Ba24N8BrF23 (P1); r2SCANh; enthalpy of formation: -2.84 eV per atom
AgAlBeMgTe4 (I-4); r2SCAN+rVV10; enthalpy of formation: -0.55 eV per atom
CrO25Si11 (P1); r²SCAN; enthalpy of formation: -2.85 eV per atom
Sc2Hf3S9 (scandium hafnium sulfide) (P-3m1); r2SCAN+rVV10; enthalpy of formation: -1.92 eV per atom